Calculations on a Si_Ga-Vac_Ga pair in cubic GaAs (charge -1, spin 1/2, about C1 symmetry, nucleus: As with 3 Ga at 2.42 to 2.46 Å, 3.6 Å from the atom with the most spin) with DD-PBE0 on HSE06 geometries (remark: the isotropic part lacks core polarization) yield a ⁷⁵As isotropic hyperfine coupling constant a_iso of 188 MHz and an axial hyperfine interaction parameter b for ⁷⁵As (where A∥ = a + 2b) of 33.2 MHz.